DFT results

- Ag3AuSb4Te4 (P-1, #2), P-1-type order, 50% pairs of dissimilar atoms: DFT (PBEsol) density 7.928 g/cm³, mean distance to the nearest neighbour 2.783 Å, lattice constant a 8.718 Å, lattice constant b 8.734 Å, lattice constant c 10.43 Å
- Ca3SbBrCl2 (P4/mmm): hybrid DFT (HSE06) density 2.981 g/cm³, mean distance to the nearest neighbour 2.985 Å, lattice constant a 6.063 Å, lattice constant c 5.954 Å, mean distance from the Sb site to its 6 nearest neighbours 3.013 Å
- lead calcium tin oxide (PbCaSn2O6) (P4/mmm, #123): hybrid DFT (HSE06) density 7.286 g/cm³, mean distance to the nearest neighbour 2.187 Å, lattice constant a 5.721 Å, lattice constant c 4.043 Å, mean distance from the Pb site to its 12 nearest neighbours 2.882 Å
- Ni4Au3In3 (P2/m): DFT (r2SCAN) density 11.68 g/cm³, mean distance to the nearest neighbour 2.592 Å, lattice constant a 5.235 Å, lattice constant b 4.114 Å, lattice constant c 7.759 Å, β of the conventional cell 95.26 °